Calculated properties

Calculations on the reaction O-H* + SiMe3Cl + pyridine → O-SiMe3* + pyridine·HCl (first ligand exchange) on α-cristobalite SiO2(101) terminated by 4.9 non-geminal single silanol groups per nm² (1.63 nm² simulation cell) with r²SCAN+rVV10 (remark: not checked against measurements) yield a co-adsorption energy of the two molecules in the initial state, with negative values meaning binding of -1.42 eV, a reaction energy after desorption of the gaseous product, relative to the separated reactants of -0.75 eV, a reaction energy at the most stable site found, from separated reactants to separated products of -0.84 eV, a ΔE_rxn from the separated reactants to the adsorbed products, prior to desorption of -1.75 eV and an E_des of the gaseous product of 0.99 eV. With rev-vdW-DF2//r²SCAN+rVV10, we obtain for the etch step (*Si)2(*SiH)SiF + HF(g) + H2O(g) → (*Si)2SiF2 + *SiH2 + H2O(g) (HF breaking the Si-Si dimer bond, with H2O as the proton's relay) on Si(100)-(2×1) slab fully H-capped at the dimers, one H per dimer atom (in-plane supercell area: 1.18 nm2) (remark: not checked against measurements) a total co-adsorption energy of the two molecules in the initial state, negative for binding of -0.74 eV, a ΔEr from isolated reactants to desorbed products of -1.43 eV, a ΔE_rxn (separated reactants → adsorbed products, before desorption) of -1.62 eV and a desorption energy (E_des) of the gas-phase product of 0.19 eV.